Simulation summary

r2SCAN run on Sn4AsTe7 [P-3m1], substitutional sulfur on the tellurium site (site 4 of 4), 1 in 21 finished: D(E) averaged from about 0.4 eV below to about 0.4 eV above EF = 0.416 states/eV per atom
r2SCAN+SOC run on Th3P4-type La3Se4 finished: D(E) averaged from about 0.4 eV below to about 0.4 eV above EF = 0.717 states/eV per atom
rVV10 run on HfNb2Se6 [C2/m] finished: heat of formation = -0.92 eV atom⁻¹
vdW-DF3-opt1 run on MgTiTa [P4/nmm], substitutional aluminum on the magnesium site, 25% Al finished: D(E) averaged from about 0.4 eV below to about 0.4 eV above EF = 0.975 states/eV per atom
HSE06 run on CrPt5(010) surface [Cmmm], 5.8 Å film finished: theoretical Eg = 0.00 eV
CAM-B3LYP run on tetragonal SiS2 [I-42d], Fe substituting for Si, 25% Fe finished: theoretical energy gap between occupied and unoccupied states = 2.981 eV, M_tot per cell = 4 μ_B, maximum local spin moment = 3.433 μ_B
PBEsol run on Ni2AuCuN [P4/mmm] finished: volume = 11.0 Å3/atom
LAK run on L12 Ni3Sn [Pm-3m], Al substituting for Sn, 1 in 8 (remark: doubtful: it includes the strain energy of another functional's geometry) finished: substitution energy = -1.03 eV
PET-OMat-S+D3(BJ) (machine-learned potential) run on Mg3Cd2BeS3Te3 [Cm] finished: polycrystalline shear modulus in the Voigt-Reuss-Hill approximation = 14.58 GPa, Hill-averaged Young's modulus = 39.75 GPa, frequency of the highest optical mode at Γ in the computed cell = 530.2 1/cm, alloy formation enthalpy from the Cm parent compounds Cd5BeS3Te3 and Mg5BeS3Te3 = 31.18 meV/atom, ν_VRH = 0.363, polycrystalline longitudinal sound velocity = 4.039 km/s
r2SCAN run on Rb2KAt3 [P-3m1], neutral At vacancy (next to 3 K and 3 Rb), 24-atom cell, from the pure elements finished: defect formation enthalpy ΔHf = 3.82 eV
HSE06 run on Au3Sb2(11-20) surface [R-3m], 7.9 Å film (remark: doubtful: it includes the strain energy of another functional's geometry) finished: specific surface energy = 0.62 J m-2
PBEsol run on NaLiSn2Br6 [R3], neutral lithium antisite on the tin site (site 1 of 2), 30-atom cell finished: average outward displacement of the defect's nearest neighbors = -0.066 Å, largest displacement magnitude among host-lattice atoms = 0.351 Å